CaFeO<sub>3</sub>(001) surface in P2<sub>1</sub>/c, a half-occupied layer of O termination above CaO by DFT-r2SCAN → WF 4.7 eV
BaNi<sub>2</sub>P<sub>2</sub>(101) surface in I4/mmm, P termination above Ni by DFT-r2SCAN → WF 4.1 eV
A15 Nb<sub>3</sub>Ga(211) surface in Pm-3n, Nb termination above NbGa by DFT-r2SCAN → WF 3.9 eV
ordered Ge<sub>0.4375</sub>Si<sub>0.5625</sub>(210) surface in Pm, Ge<sub>7</sub>Si<sub>9</sub> termination above Ge<sub>7</sub>Si<sub>9</sub> by DFT-r2SCAN → WF 4.7 eV
DyCr<sub>4</sub>Al<sub>8</sub>(101) surface in I4/mmm, a half-occupied layer of Al termination above DyCr<sub>2</sub>Al<sub>2</sub> by DFT-r2SCAN → WF 4.0 eV
SrNi<sub>2</sub>Ge<sub>2</sub>(103) surface in I4/mmm, Ni termination above Ge by DFT-r2SCAN → WF 3.5 eV
La<sub>6</sub>Mg<sub>23</sub>Sb(110) surface in Fm-3m, a half-occupied layer of Mg termination above 2 La by DFT-r2SCAN → WF 3.3 eV
Sr<sub>2</sub>NiReO<sub>6</sub>(101) surface in I4/m, a half-occupied layer of Ni termination above O by DFT-r2SCAN → WF 3.1 eV
A15 Ta<sub>3</sub>Sn(110) surface, a half-occupied layer of Sn termination above Ta by DFT-r2SCAN → WF 4.5 eV
Hf<sub>2</sub>Pd(103) surface in I4/mmm, Hf<sub>2</sub>Pd termination above Hf<sub>2</sub>Pd by DFT-r2SCAN → WF 4.0 eV
Pt<sub>5</sub>AgSi(101) surface in P4/mmm, a half-occupied layer of Pt termination above Pt and AgSi by DFT-r2SCAN → WF 5.1 eV
Cu<sub>3</sub>Al(010) surface in Pmmn, a half-occupied layer of Cu termination above CuAl by DFT-r2SCAN → WF 4.5 eV
Ta<sub>3</sub>GaC<sub>2</sub>(0001) surface in P6<sub>3</sub>/mmc, Ga termination above Ta by DFT-r2SCAN → WF 4.4 eV
LuCu<sub>2</sub>Si<sub>2</sub>(103) surface in I4/mmm, Cu termination above Si by DFT-r2SCAN → WF 4.4 eV
HfMo2 in Fd-3m, (111) surface, ending in 3 Mo over Hf by DFT-r2SCAN → WF 4.7 eV
Sc8CoNi2 in C2/m, (001) surface, ending in ScNi over Sc by DFT-r2SCAN → WF 3.1 eV